Simulation summary

optPBE-vdW predicts that a neutral Ga vacancy in Cr$_3$GaC in Cmcm, No. 63 (30-atom host supercell) (remark: doubtful) has a spin polarisation near the Fermi level of 5.82 %, a net spin moment of the cell of 3.34 μB and a largest spin moment on one atom of 1.122 μB. DFT-PBEsol predicts that Al$_4$NP$_3$ in R3m, No. 160 has a bulk modulus of 98 GPa. DFT (r2SCAN) predicts that Pd substituting for Co in Sc2RuCo in P4/mmm (1 in 8) has a substitution energy of -1.57 eV. DFT (LDA) predicts that the (11-20) surface of MgPbF6 in R-3 (13.3 Å film) has an ionization potential of 9.50 eV.